Calculated properties

The (010) surface of Sr5AgO6 (strontium silver oxide) (C2/m) (15.8 Å film) was studied in HSEsol, where its calculated band-gap energy equals 0.00 eV.